Simulation summary

Formula & System & Method & Remark & Defect-induced Mo 3d core-level binding energy shift (initial-state approximation, single atom at 4.4 Å from the defect centre, higher-valued of 2 groups there) [eV] & Defect-induced S 2p BE shift in the initial-state approximation (one atom, 4.5 Å from the defect center) [eV] & Defect-induced S 2p BE shift in the initial-state approximation (one atom, 4.6 Å from the defect center) [eV] \\
\hline
1L MoS$_{2}$ covered by amorphous SiO$_{2}$ & S vacancy (charge +1; spin moment 1 μB; 1.5 Å into the monolayer MoS2 from the interface; nearest its centre are S at 1.0 Å, Mo at 2.3 Å and S at 2.3 Å) in a stack & PBEsol on HSE06+D3(BJ) geometries & atoms' shifts narrowly missed their lab check; one small model of the interface; includes a wider rearrangement of the stack; atoms move off their sites & 0.28 & 0.38 & 0.19 \\